r2SCAN shifted to the HSE06 gap gives Cs2O4OsRb (C2) a long-wavelength refractive index of 1.93, an optical dielectric constant of 3.71, a n at 589 nm of 2.00, a static electronic birefringence of 0.249, a birefringence at 589 nm of 0.263 and a direct absorption edge (α = 1 μm⁻¹) of 1.87 eV.

r2SCAN+rVV10 shifted to the HSE06 gap gives O6P4 (P2_1/m) a long-wavelength refractive index of 1.80, an optical dielectric constant of 3.23, a n at 589 nm of 1.84, a static electronic birefringence of 0.126, a birefringence at 589 nm of 0.151 and a V_d of 28.

r2SCAN shifted to the HSE06 gap predicts that CaH4K2 (I4/mmm) has a long-wavelength refractive index of 1.62, an optical dielectric constant of 2.62, a n at 589 nm of 1.66, a static electronic birefringence of 0.012, a birefringence at 589 nm of 0.016 and a V_d of 20.

r2SCAN+rVV10 shifted to the HSE06 gap predicts that BiGeKS3 (P2_1/m) has a long-wavelength refractive index of 2.86, an optical dielectric constant of 8.16, a n at 589 nm of 3.30, a static electronic birefringence of 0.622, a birefringence at 589 nm of 1.341 and a direct absorption edge (α = 1 μm⁻¹) of 1.79 eV.